Computed values

Calculations on CoPd5 (Cmmm, no. 65) (pressurized to 7.5 GPa) with r2SCAN meta-GGA yield a volume of 14.0 Å³ per atom.

Calculations on Hg2Te3Zn (Cmc2_1, no. 36) with DFT (PBEsol) yield a volume of 32.2 Å³ per atom.